{"formula": "amorphous InGaZnO₄ with a low mass density of 5.53 g cm⁻³", "case": "In atom (with a share of the trapped electrons; neighbours O at 2.11, 2.17, 2.21 and 2.54 Å; nearest metal Zn at 2.73 Å; 1.75 Å from the defect) at an O vacancy holding one H (charge -1; as H on metal; the missing O was bonded to 3 In and 1 Ga; nearest metals Zn at 1.4 Å, In at 1.8 Å, In at 2.3 Å, Ga at 3.0 Å and Ga at 3.5 Å)", "xc": "DFT-r2SCAN", "remark": "such values missed their lab check, which had only other elements; a learned potential made the glass; metals trap two of the electrons, and in HSE06 such forms are almost never as stable as charge +1; includes a lasting rearrangement of the glass", "indium-115 quadrupolar coupling C_Q [MHz]": -284, "ηQ": 0.32}